Calculated properties

HSE06 hybrid DFT run on cesium barium neptunium selenide Cs2BaNpSe4 (P2/m) finished: theoretical smallest direct gap = 1.90 eV
HSE06 hybrid DFT run on CO7Pr2Si (P-1) (remark: 4f levels left out) finished: theoretical smallest direct gap = 6.37 eV